Computed values

Task: estimate the LAK on r2SCAN geometries result for β-Ga₂O₃ (space group C2/m) doped with 3.2×10²¹ cm⁻³ Mn (8.33% substitution on the Ga sublattice) (periodic neutral impurity centers of C_1h symmetry, 6 O in the first coordination shell, pristine r2SCAN lattice vectors, non-SOC calculation) (remark: not checked against measurements; another form is close in energy, and other methods may prefer it).
Answer: mean energy of the majority-spin Mn d level in the valence band (above the valence band edge) -0.31 eV, bottom of the majority-spin Mn d level in the valence band (above the valence band edge) -0.53 eV, top of the majority-spin Mn d level in the valence band (above the valence band edge) 0.09 eV, filling of the majority-spin Mn d level in the valence band 100 % and share on Mn of the majority-spin Mn d level in the valence band 34 %